First-principles data

SnTaTi(001) [I4/mmm], 21.9 Å thin film; DFT (r2SCAN); E_surf 0.9 J m-2
Ta2MoGa [P4/mmm], (110) surface, 7.0 Å film; PET-MAD-S 1.6 (machine-learned potential); E_surf 2.4 J m-2
Mn₈WNb₃ [P3m1], Cu on the Mn site (Cu_Mn) (site 2 of 4), on 1 of 24 sublattice sites; MACE-MPA-0 (machine-learned potential) (remark: doubtful: the cells may differ in a second way, such as a distortion that only some of them made, so their differences needn't come from the stated change); substitution energy E_sub 0.9 eV
Pt₈Hf(100) [I4/mmm], 16.8 Å thin film; vdW-DF2 (remark: doubtful: it includes the strain energy of another functional's geometry); E_surf 1.4 J m-2
CuSiO3 (copper metasilicate) [Pmma, orthorhombic], boron substitutional on copper, 1/8 substitution; r²SCAN+rVV10 (remark: not the ground state); substitution energy E_sub 0.2 eV
Mg14GaSn [P-6m2], neutral Mg vacancy (next to 12 Mg), 32-atom cell; hybrid DFT (HSE06); near-Fermi-level density of states (DOS, window half-width ≈ 0.4 eV) 0.375 states/eV per atom
CuLuO₂(112̄0) [R3̄m], 6.8 Å thin film; hybrid DFT (HSE06); calculated minimum vertical band gap 3.312 eV
ScCuOS [P4/nmm], (101) surface, 16.5 Å film; DFT (PBEsol); E_surf 0.5 J m-2
Al₃CuNb₂(101̄0) [P6₃/mmc], 8.8 Å thin film; DFT (r2SCAN); E_surf 2.2 J m-2
orthorhombic BaSi₂, Mg on the Si site (Mg_Si) (site 2 of 3), on 1 of 16 sublattice sites; DFT (r2SCAN); unit-cell parameter a 8.959 Å; unit-cell edge length b 6.874 Å; lattice parameter c 11.58 Å; ⟨d⟩ from the doped site to its 3 NNs 2.683 Å; ΔV/V (per-atom volumes) 0.460 %
CoPS [Pmn2₁], neutral Co antisite on the S site (Co_S), simulation box of 24 atoms; HISS (remark: doubtful: the run may have ended in a false, metastable or unconverged electronic or spin state); calculated largest gap near EF 1.095 eV; calculated E_LUMO − E_HOMO 1.095 eV; total magnetic moment per cell 1 Bohr magnetons; max. atomic spin moment ms 1.800 Bohr magnetons [lab value: undoped CoPS (pyrite-type derivative, tetragonal): band gap 0.4 eV (298 K)]
ZrTa2MoSiGe [C2]; MS-PBEl (remark: doubtful: it includes the strain energy of another functional's geometry); alloy formation enthalpy from the Fmm2 parent compounds ZrTa₂MoSi₂ and ZrTa₂MoGe₂ 3.378 meV per atom
SnCdNa₂Cl₆ [R3], neutral Cd antisite on the Na site (Cd_Na) (site 2 of 2), simulation box of 30 atoms; DFT (r2SCAN); average outward movement of the atoms coordinating the defect site -0.200 Å; largest displacement of a host atom 0.502 Å
Cu₃PtY₄ [Pmm2]; MACE-MPA-0 (machine-learned potential); shear modulus (VRH average) 23.38 GPa; Young's modulus (Voigt–Reuss–Hill average) 62.85 GPa; ν (Hill average) 0.344; vL (polycrystal) 3.762 km/s; S-wave velocity of the polycrystalline material 1.834 km/s; elastic Debye temperature θD 218.5 K
AlV₄C₂P(112̄0) [P6̄m2], 7.4 Å thin film; DFT (r2SCAN); workfunction 4.1 eV
LaO2 [P-1]; vdW-DF2; near-Fermi-level density of states (DOS, window half-width ≈ 0.2 eV) 0.727 states/eV per atom